formula, system, theory, Si-F Wiberg bond order (bond to the leaving group), intrinsic atomic orbital charge on the central Si [e], intrinsic atomic orbital charge on the leaving F [e], Si-O Wiberg bond order (forming bond)
first transition state in the aqueous cleavage of the Si-F bond of Si(OH)3-F by water, "1 further explicit water, in pure water, associative path; at this point: Si-O forms", ωB97M-V/SMD//B3LYP-D4, 0.56, 1.96, -0.62, 0.23